[HSE06] Cu1 F8 Nb1 (C2/m, monoclinic): computed band gap E_g = 3.9 eV
[r²SCAN] C2 N1 Nb4 (I4/mmm, tetragonal): computed band gap E_g = 0.0 eV
[DD-RSH-CAM with spin-orbit coupling] Li2AcInSe4 (P3121): computed band gap E_g = 3.3 eV
[HSE06] Hf4 La3 O24 Rb1 Sb2 Te2 (P-3, trigonal): computed band gap E_g = 5.0 eV
[HSE06] CaV4O9 (P4/n): computed band gap E_g = 4.0 eV
[G0W0 with spin-orbit coupling] Ga3 In5 N8 (P-4, tetragonal): computed band gap E_g = 1.1 eV
[HSE06] C1 Ca2 F2 N2 (P-3m1, trigonal): computed band gap E_g = 5.4 eV
[HSE06] Al1 Li1 O10 Ta2 W1 (P-42_1m, tetragonal): computed band gap E_g = 4.4 eV